Computed values

| crystal | space group | theory | remark | result |
|---|---|---|---|---|
| LiTiV2S4 | P-3m1, #164 | DFT (r2SCAN) | the magnetic order is undecided | total magnetic moment per atom 0.12 μB per atom |
| Ag2ZnRuO4 | P2/c | DFT (r2SCAN) | - | formation energy from the elements -0.90 eV per atom |